DFT results

compound	symmetry	system	theory	remark	result
potassium manganese selenide KMnSe2	R3m	-	PET-OMat-S (machine-learned potential)	not the ground state	average volume per atom 24.8 A^3/atom
CdMnTi2O6	R-3	R-3 order with 100% unlike pairs	PBE+rVV10L+U	doubtful: it includes the strain energy of another functional's geometry	energy relative to the ordered R3 structure 3.084 meV per atom
α-rhombohedral B	-	uniaxial strain ε = +0.75% along [1-100]	PBEsol	-	lowest optical-branch frequency at the BZ center (negative for an imaginary mode) 488.5 cm-1
BaSrIrO4	I4mm	-3% uniaxial strain along [100]	PBE	-	average DOS within approximately ±0.2 eV of the Fermi level 0.414 states/eV per atom; E_strain 1.525 meV per atom; uniaxial stress (+ tensile, − compressive) -2.605 GPa